DFT results

Task: estimate the r2SCAN+U result for rhombohedral BaMn(CO3)2 (barium manganese carbonate) (space group R-3, #148).
Answer: hole mass (in the ab plane) 2.0 m_e and hole mass (along c) 9.6 m_e

Q: What does r2SCAN+rVV10 give for triclinic C16H24CoN6O12 (space group P-1, #2)?
A: The field gradient Vzz (Co) is -14.1 ×10²¹ V/m², the field gradient's asymmetry (Co) is 0.17, the quadrupole coupling size (Co) is 143 MHz and the highest NQR line (Co) is 30.6 MHz.

Task: estimate the r²SCAN result for orthorhombic Pd5Al (space group Pnma, #62).
Answer: shear modulus 54.9 GPa, Young's modulus 149 GPa, Poisson ratio 0.36, density 10.6 g/cm³, hydrostatic bulk modulus 178 GPa and universal anisotropy index 0.85

Task: estimate the HSE result for monoclinic Rb2NaCrI6 (space group C2/m, #12).
Answer: calculated least direct gap 2.12 eV and calculated band gap with spin-orbit coupling 1.85 eV

Q: What does r2SCAN+U give for monoclinic Na2AlCrO4 (space group P2/m, #10)?
A: The quadrupole coupling size (Cr) is 4.12 MHz and the highest NQR line (Cr) is 2.28 MHz.

Q: What does r²SCAN give for orthorhombic LaHfCo6B4 (space group Pmmm, #47)?
A: The nearest neighbours (Co–B) is 2.03 Å, the nearest neighbours (Hf–Co) is 2.82 Å and the nearest neighbours (La–Co) is 2.92 Å.

Task: estimate the r²SCAN result for monoclinic Au6ZnSb (space group C2/m, #12).
Answer: interband ε2 (3 eV) 11 and interband ε2 (5 eV) 5.1

Q: What does r2SCAN+rVV10 give for monoclinic La3CTe (space group P21/m, #11) (remark: metallic, and in good metals electrons carry most of the heat)?
A: The bulk over shear modulus is 2.08, the longitudinal sound speed is 3.77 km/s, the transverse sound speed is 2.04 km/s, the mean sound speed is 2.28 km/s, the Debye temperature is 219 K and the minimum lattice thermal conductivity is 0.45 W/(m K).